Simulation summary

amorphous HfO2 with 6.7 OH per nm², reaction [C7H17NO2Si]H* + Hf(NMe2)4 → [C7H17NO2Si]Hf(NMe2)3* + HNMe2 (Hf(NMe2)4 = tetrakis(dimethylamido)hafnium) at a full inhibitor layer of (3-aminopropyl)triethoxysilane (bound by APTES + H* → SiC7H18NO2* + C2H6O; 1.7 per nm²), less one molecule per cell,, 1.19 nm² cell by r2SCAN+rVV10 (remark: one patch of a glass that a learned potential made; the reference layer relaxed to a lower form) => reacting H-N distance at the transition state (shorter of two) 1.23 Å, reacting H-N distance at the transition state (longer of two) 1.42 Å, reacting Hf-N distance at the transition state (shorter of two) 2.19 Å, reacting Hf-N distance at the transition state (longer of two) 3.11 Å
bare W(110), reaction [C6H5N]H* + SiH(NMe2)3 → [C6H5N]SiH(NMe2)2* + HNMe2 (SiH(NMe2)3 = tris(dimethylamino)silane) at a full inhibitor layer of aniline (bound by aniline → C6H6N* + ½ H2; 2.7 per nm²), 1.48 nm² cell by r2SCAN+rVV10 => reacting H-N distance at the transition state (shorter of two) 1.03 Å, reacting H-N distance at the transition state (longer of two) 1.94 Å, reacting Si-N distance at the transition state (shorter of two) 1.97 Å, reacting Si-N distance at the transition state (longer of two) 2.42 Å
hydroxylated wurtzite ZnO(0001), with 5.6 bridging OH per nm², reaction O-H* + Hf(NMe2)4 → O-Hf(NMe2)3* + HNMe2 (Hf(NMe2)4 = tetrakis(dimethylamido)hafnium) at a full inhibitor layer of (dimethylamino)trimethylsilane (bound by SiMe3(NMe2) + H* → SiC3H9* + C2H7N; 2.8 per nm²), less one molecule per cell,, 1.44 nm² cell by r2SCAN+rVV10 (remark: other bonds change too; the polar slab has an unscreened field) => reacting H-N distance at the transition state 1.41 Å, reacting Hf-O distance at the transition state 2.08 Å, reacting O-H distance at the transition state 1.12 Å, reacting Hf-N distance at the transition state 3.28 Å
amorphous SiO2 with 4.1 OH per nm², reaction O-H* + Mn(iPr-amd)2 → O-Mn(iPr-amd)* + HiPr-amd (Mn(iPr-amd)2 = bis(N,N'-diisopropylacetamidinato)manganese) at a full inhibitor layer of (dimethylamino)trimethylsilane (bound by SiMe3(NMe2) + H* → SiC3H9* + C2H7N; 2.8 per nm²), less one molecule per cell,, 1.45 nm² cell by r2SCAN+rVV10 (remark: one patch of a glass that a learned potential made; the slab has a lower form) => reacting H-N distance at the transition state 1.49 Å, reacting Mn-O distance at the transition state 2.34 Å, reacting O-H distance at the transition state 1.10 Å, reacting Mn-N distance at the transition state (shorter of two) 2.09 Å, reacting Mn-N distance at the transition state (longer of two) 2.44 Å